At the r²SCAN molecular dynamics level, the recoil ejection of N from the surface of pristine Mo(110) after an uptake of 14.3 N atoms nm⁻² (outermost surface N, 2-fold coordinated to Mo, one run after a 8.372 eV kick straight out along the normal, lateral cell area 0.84 nm², 0 K) shows a rise of the N (at 68.85 fs) of 3.54 Å.